DFT results

When RaHfS3 (space group Pm-3m) is calculated with r2SCAN with spin–orbit coupling, the conduction spin splitting coefficient α is 0.00 eV Å.

We ran r2SCAN with spin–orbit coupling on ScF3 (space group Pm-3m) and found that its conduction spin splitting coefficient α is 0.00 eV Å.